Calculations on Ga2Al2P3Sb (space group R3m) with optB88-vdW (remark: doubtful: it includes the strain energy of another functional's geometry) yield a heat of formation of -0.41 eV atom⁻¹.
With MS2, we obtain for ScTiSnN (space group P63mc) (remark: doubtful: it includes the strain energy of another functional's geometry) a heat of formation of -1.26 eV atom⁻¹.
With GAM, we obtain for Cs2Mg4Se3S (space group Amm2) a heat of formation of -0.59 eV atom⁻¹.
With r²SCAN, we obtain for Cd$_4$Pb$_2$Se$_3$STe$_2$ (space group C2, No. 5) a heat of formation of -0.56 eV atom⁻¹.
Calculations on LaZrBiO6 (space group P312) with r2SCAN+D3(BJ)-ATM yield a heat of formation of -2.65 eV atom⁻¹.
Calculations on Zn$_5$Se$_2$Te$_3$ (space group R3m, No. 160) with MACE-MPA-0+D3(BJ) (machine-learned potential) yield a heat of formation of -0.48 eV atom⁻¹.
With TM, we obtain for beta-cristobalite SiO2 (space group I-42d) a heat of formation of -2.84 eV atom⁻¹. Experiment gives SiO2 (alpha quartz, P3121) a formation enthalpy of -910.94 kJ/mol, or -3.1471 eV/atom.
Calculations on Sr$_2$MgIn$_3$ (space group Cm, No. 8) with GGA-PBEsol yield a heat of formation of -0.43 eV atom⁻¹.
Calculations on Hf4Si2CN (space group P-3m1) with HSE (remark: doubtful: it includes the strain energy of another functional's geometry) yield a heat of formation of -0.99 eV atom⁻¹.
With GGA-PBEsol, we obtain for ZrMo2C2 (space group Immm) a heat of formation of -0.43 eV atom⁻¹.
Calculations on Ga$_4$Al$_2$PSb$_5$ (space group P3m1, No. 156) with r2SCAN+SOC yield a heat of formation of -0.26 eV atom⁻¹.
With PET-MAD-S 1.6 (machine-learned potential), we obtain for In$_4$P$_3$As (space group Amm2, No. 38) a heat of formation of -0.37 eV atom⁻¹.
With HSE, we obtain for CSi$_3$Ge$_4$ (space group P3m1, No. 156) (remark: doubtful: it includes the strain energy of another functional's geometry) a heat of formation of 0.31 eV atom⁻¹.
Calculations on Ti4RhIn (space group P4/mmm) with GGA-PBEsol yield a heat of formation of -0.39 eV atom⁻¹.
Calculations on TlCaRhI$_6$ (space group P312, No. 149) with PET-MAD-S 1.6 (machine-learned potential) yield a heat of formation of -1.03 eV atom⁻¹.
With optPBE-vdW, we obtain for ZnGa$_2$SiN$_4$ (space group Pmm2, No. 25) a heat of formation of -0.61 eV atom⁻¹.
Calculations on SrCaNi$_2$C$_2$ (space group Fmmm, No. 69) with BLYP yield a heat of formation of -0.16 eV atom⁻¹.
With HSE, we obtain for ScSbNi2O6 (space group R3) (remark: not the ground state) a heat of formation of -2.06 eV atom⁻¹.
With rVV10, we obtain for Sn2Se3Te (space group P-6m2) a heat of formation of -0.10 eV atom⁻¹.
Calculations on Cd4ZnSTe4 (space group Cm) with SCAN+rVV10 (remark: doubtful: it includes the strain energy of another functional's geometry) yield a heat of formation of -0.50 eV atom⁻¹.
Calculations on MgAu2Al (space group P4/mmm) with DFT-LDA yield a heat of formation of -0.52 eV atom⁻¹.
Calculations on MgY$_2$Rh (space group P4/mmm, No. 123) with LAK yield a heat of formation of -0.51 eV atom⁻¹.
Calculations on barium fluosilicate (space group R$\bar{3}$, No. 148) with vdW-DF3-opt1 yield a heat of formation of -3.64 eV atom⁻¹. As measured, BaSiF6 (R-3m) has a formation enthalpy of -705.6 kcal/mol (298 K).
With GGA-PBEsol, we obtain for MgTlBi (space group F$\bar{4}$3m, No. 216) a heat of formation of -0.11 eV atom⁻¹.
With r²SCAN, we obtain for Au$_3$Ag$_2$ (space group I4/mmm, No. 139) a heat of formation of -0.07 eV atom⁻¹.
Calculations on CoNi3 (space group R-3m) with DFT-LDA (remark: doubtful: it includes the strain energy of another functional's geometry) yield a heat of formation of 0.02 eV atom⁻¹.
Calculations on MgZrO3 (space group R-3c) with r²SCAN yield a heat of formation of -3.34 eV atom⁻¹.
Calculations on NaAlHfO$_4$ (space group I$\bar{4}$, No. 82) with GGA-PBEsol yield a heat of formation of -2.84 eV atom⁻¹.
With DFT-LDA, we obtain for La$_3$YS$_6$ (space group P3m1, No. 156) a heat of formation of -2.25 eV atom⁻¹.
With MACE-MPA-0 (machine-learned potential), we obtain for YZn$_2$Ge$_2$ (space group P$\bar{3}$m1, No. 164) a heat of formation of -0.40 eV atom⁻¹.
Calculations on MgRhCuZn (space group Pmmm, No. 47) with r2SCAN+SOC yield a heat of formation of -0.34 eV atom⁻¹.
Calculations on LaCuS$_2$ (space group R$\bar{3}$m, No. 166) with GGA-PBEsol yield a heat of formation of -1.30 eV atom⁻¹.